Simulation summary

BaPdS3 (P63/mmc)
functional: MACE-MPA-0 (machine-learned potential)
remark: doubtful: the cell is unstable against strain in DFT
C11: 68.18 GPa
C12: 49.38 GPa
C13: 26.09 GPa
C33: 63.05 GPa
C44: -5.87 GPa